hexagonal Sm3Ni6Sb5 in P-6, #174 by r²SCAN → density 8.38 g/cm³, energy above competing phases 38 meV/atom, states at Fermi level 0.57 per eV per atom
NaPbSnSbO6 in R3 by r²SCAN+rVV10 → volume 12 Å³ per atom